Calculated properties

[PBEsol ΔSCF on r2SCAN+rVV10 geometries] (0001) face of ruthenium with 25% of its hcp hollows filled by oxygen in a 2×2 superstructure, Ru atom (bonded to 10 C) of intact adsorbed (benzene)(1,3-cyclohexadiene)ruthenium, adsorption density 0.99 nm⁻² (remark: its lab check passed, but had no case like this; less sure for a transition metal in a compound): core-level Ru 3d5/2 binding energy (from the Fermi level, calibrated to one measured line) = 279.86 eV, core-level Ru 3d5/2 binding-energy shift (relative to the substrate's own line) = -0.13 eV
[RPBE ΔSCF on r2SCAN+rVV10 geometries] clean RuAl(110) surface, surface Ru atom (bonded to 6 Al and 4 Ru, and to N of the adsorbate; 0.2 Å above the adsorbate-free surface's top heavy atom) beside reacted SiH(NMe2)3 (split into C6H18N3Si (on Ru) and H (on Ru)), adsorption density 1.00 nm⁻² (remark: its lab check passed, but had no case like this; its calibration, in a metal, may not carry over; other products may be lower): core-level Ru 3d5/2 binding energy (from the Fermi level, calibrated to one measured line) = 278.92 eV